1. La1 N1 (space group P63/mmc, #194): LDA heat of formation -1.50 eV atom⁻¹ [experiment: La1 N1 (rock salt, Fm-3m): formation enthalpy -302 kJ/mol]
2. Co1 Ir1 Sc2 (space group Fm-3m, #225): LAK heat of formation -0.81 eV atom⁻¹
3. Mg1 S4 Si1 Tl2 (space group I-42m, #121): r2SCAN+D3(BJ)-ATM+SOC heat of formation -0.93 eV atom⁻¹
4. Hf2 Pd3 Zn6 Zr1 (space group Imm2, #44): PET-MAD-S 1.6 (machine-learned potential) heat of formation -0.45 eV atom⁻¹
5. As1 In1 S4 (space group I-4, #82): PBEsol+D3(BJ) (remark: doubtful: it includes the strain energy of another functional's geometry) heat of formation -0.27 eV atom⁻¹
6. Hg1 S1 Te4 Zn4 (space group R3m, #160): HSE06 heat of formation -0.55 eV atom⁻¹
7. As1 Ga4 In1 P4 (space group R3m, #160): PBEsol heat of formation -0.33 eV atom⁻¹
8. Cr1 F6 Ni1 (space group R-3, #148): r²SCAN (remark: not the ground state) heat of formation -2.56 eV atom⁻¹
9. Ag1 Cs1 Mg1 Te2 (space group Cmme, #67): r²SCAN heat of formation -0.92 eV atom⁻¹
10. Mg5 Y1 (space group P4/mmm, #123): HSE06 heat of formation -0.05 eV atom⁻¹
11. Cl4 Cu2 Zn1 (space group P-42m, #111): HSE06 heat of formation -0.91 eV atom⁻¹
12. ordered Mg0.25Zn0.75O (space group P-43m, #215): r²SCAN heat of formation -1.93 eV atom⁻¹
13. Ag1 Cu1 Hf4 (space group P4/mmm, #123): HSE06 heat of formation -0.12 eV atom⁻¹
14. Al2 Ga1 Lu1 N4 (space group Pmm2, #25): PET-MAD-S 1.6 (machine-learned potential) heat of formation -1.34 eV atom⁻¹
15. D022-TiGa3 (space group I4/mmm): PET-OMAD-S (machine-learned potential) heat of formation -0.43 eV atom⁻¹
16. Al3 As2 In1 N2 (space group Cm, #8): PBEsol heat of formation -0.41 eV atom⁻¹